Computed values

With r2SCAN+U, at 300 K with vibrations, we obtain for Cu2FeO4 (Imma, No. 74) a r2SCAN+U volume at 300 K including vibrational effects of 10.37 Å³/atom.

With DFT (r2SCAN), we obtain for Be2GeSiN4 (I-4, No. 82) a splitting between the lowest and next conduction bands at the conduction band minimum of 0.00 eV, a minimum splitting between the top two valence bands near the VBM of 0.00 eV, a m_h* along the lightest direction of 0.87 m₀, a highest hole effective mass in any crystal direction of 1.09 m₀, a splitting between the spin-up and spin-down valence band maxima of 0.00 eV and a splitting between the top two valence bands at the VBM of 0.00 eV.

With r2SCAN+rVV10, we obtain for Ag2HgGeTeS3 (Cm) a net spin moment of 0.00 μB/atom.

Calculations on Zr3Ni4As4 (Immm) with DFT (r2SCAN) yield an average volume per atom of 15.1 Å³/atom.

With HSEsol, we obtain for Cu2MgSiTe4 (I-42m, No. 121) an ε_s of 9.6.

With DFT (r2SCAN), we obtain for the (331) surface of PrYCo4 (F-43m) an E_surf of 1.25 J m⁻².

Calculations on GaSiO3 (P-31m, No. 162) with DFT (r2SCAN) yield a BTE-calculated LTC along the a axis at 600 K using r2SCAN of 19.52 W m-1 K-1, a b-axis lattice thermal conductivity at 600 K from the Boltzmann transport equation with r2SCAN of 19.52 W m-1 K-1, a κ_L along c at 600 K (r2SCAN-BTE) of 12.31 W m-1 K-1, a thermal-conductivity-weighted median phonon mean free path at 600 K from r2SCAN BTE calculations of 101.7 nm, a directionally averaged lattice thermal conductivity κ_l at 600 K for a monoisotopic composition (Peierls–Boltzmann equation, r2SCAN) of 17.21 W m-1 K-1 and a four-phonon scattering rate of heat-carrying phonons normalized to their total rate at 600 K (Boltzmann equation, r2SCAN functional) of 4.1 %.

With DFT (r2SCAN), we obtain for B2 rhodium aluminide a ρ_ph(300 K) along the best-conducting direction (r2SCAN, SOC-corrected where applicable) of 4.22 μΩ·cm.

With r2SCAN with independent particles and HSE06's gap, where absorption reaches 1 per μm, we obtain for rhombohedral lanthanum aluminate (gap: HSE06, wavelength: 589, thickness: 500) (remark: 0.44 eV above the gap) a threshold energy hν for an absorption coefficient of 1 per micron of 5.92 eV.

Calculations on LiGeSbSe3 (P3m1, No. 156) (gap: HSE06, wavelength: 1550, thickness: 500) with r2SCAN+rVV10 with independent particles and HSE06's gap yield a polarization anisotropy of the absorption onset of 0.19 eV, an optical absorption coefficient α at 1550 nm of 0.00 per μm, a maximum theoretical power conversion efficiency (PCE) of a solar absorber layer 500 nm thick of 26.1 % and an ion-clamped dielectric constant within the independent-particle approximation (IPA) of 17.68.

Calculations on Pd13Ge2 (C2/m, No. 12) with DFT (r2SCAN) yield a width of the hyperbolic energy window of 0.00 eV, a chroma in the L*a*b* color space of 4, a L* value of 84, an a* (CIE 1976 L*a*b*) of 1, a b* component in CIE L*a*b* color space of 4 and a minimum ħω_p over polarizations of 3.47 eV.

Calculations on Mg2CoNb2O8 (C2/c, No. 15) with HSE06, on the structure from r2SCAN+U yield a high-frequency relative permittivity of 4.14.

With r2SCAN+rVV10, we obtain for the (010) surface of Cu2CdGeTe3Se (Cm) an E_surf of 0.64 J m⁻².

Calculations on half-Heusler TiNiSb with DFT (r2SCAN) yield a bulk modulus K of 132 GPa.

With hybrid DFT (HSE06), we obtain for NdZn3P3 (P6_3/mmc, No. 194) an average volume per atom of 20.3 Å³/atom.

Calculations on the (010) surface of La5Ni2Al3 (Cmcm) (no spin) with DFT (r2SCAN) yield a vacuum work function of 2.59 eV.